{"compound": "p(2×2) asymmetric-dimer reconstruction of clean Si(100)", "system": "S atom (in C2H5S; bonded to C, and to Si of the surface) of reacted EtSH (split into C2H5S (on Si) and H (on Si)), θ = 0.85 nm⁻²", "method": "r²SCAN ΔSCF on r²SCAN+rVV10 geometries", "remark": "its lab check passed, but had no case like this; other products may be lower", "core-level S 2p3/2 binding energy (from the vacuum level of the adsorbate-free surface, calibrated to one measured line) [eV]": 167.19}